α-cristobalite SiO2(101) with a single-silanol surface concentration of 4.9 × 10¹⁴ cm⁻², reaction O-H* + TiBr4 → O-TiBr3* + HBr (first ligand exchange), slab area 1.63 nm² per cell
functional: r2SCAN+rVV10
ε_HOMO of the starting slab relative to the vacuum level: -8.31 eV
lowest unoccupied eigenvalue of the slab prior to the step (E_vac = 0): -1.59 eV
vacuum-referenced highest occupied level of the reacted slab once any volatile product has desorbed: -7.87 eV
E_LUMO of the reacted slab vs. vacuum (any gas-phase product removed): -4.34 eV

Si(100)-(2×1), with one H on each dimer atom, etch step (*Si)2(*SiH)Si(CH3) + HCl(g) → (*Si)2SiCl(CH3) + *SiH2 (HCl breaking the Si-Si dimer bond), 1.18 nm² cell
functional: r2SCAN+rVV10
remark: its k-points omit Γ, so the gap may be too wide
position of the slab's highest filled level prior to reaction, with the vacuum level set to zero: -5.09 eV
vacuum-referenced lowest unoccupied eigenvalue of the slab prior to the step: -3.41 eV